Computed values

At the PET-OMat-S (machine-learned potential) level, TiMnRh2 in P4/mmm (remark: not the ground state; without LO-TO splitting) shows a top optical phonon of 242 cm-1.
At the PBEsol+SOC level, ZnNi3 in I4/mmm, no. 139 shows a density of states within about 0.2 eV of the Fermi level of 1.219 states/eV per atom, a largest spin moment on one atom of 0.394 μB and a largest orbital moment on one atom, in size of 0.055 μB.
According to hybrid DFT (HSE06), TiSi3TaC5 in P3m1, no. 156 has a calculated band gap of 0.00 eV.
At the DFT (r2SCAN) level, TaRh2 in Cmmm, no. 65 (+1.5% (100) biaxial strain) shows a longest distance from Rh to its first shell of neighbours of 2.925 Å and a strain normal to the (100) plane of -1.633 %.
According to DFT (r2SCAN), Ti2CuAl in P2_1/m, no. 11 (uniaxial [100] strain of +2.4%, laterally clamped) has a density of states within about 0.2 eV of the Fermi level of 0.720 states/eV per atom, an energy relative to the unstrained cell of 4.829 meV/atom and a uniaxial stress, positive in tension of 4.266 GPa.
According to DFT (r2SCAN), Pu2SOF2 in I222, no. 23 has a volume of 17.6 Å³/atom.
According to hybrid DFT (HSE06), Ca3SnF2 in Cmcm, no. 63 (external pressure of 0.5 GPa) has a calculated smallest direct gap of 1.493 eV.
According to r²SCAN+rVV10, RuFeP4 in P2/m, no. 10 has an energy of formation of -0.56 eV/atom.
At the r²SCAN+rVV10 level, CSe2 in Pa-3 shows a calculated band gap of 2.59 eV.
According to DFT (r2SCAN), Ru3Pd3Al5Ga in Cmm2, no. 35 has a volume of 13.7 Å³/atom.
According to DFT (r2SCAN), Cr3GaN in Cmcm (on the lattice of Ti3GaN) has a density of states within about 0.2 eV of the Fermi level of 0.569 states/eV per atom, a spin polarisation near the Fermi level of 33.55 % and a largest spin moment on one atom of 2.892 μB.
At the r²SCAN+D3(BJ)-ATM level, GeBr4 (germanium(IV) bromide) in I-42m, no. 121 (external pressure of 6 GPa) (remark: doubtful) shows a hole mass (harmonic mean over directions) of 0.680 m_e.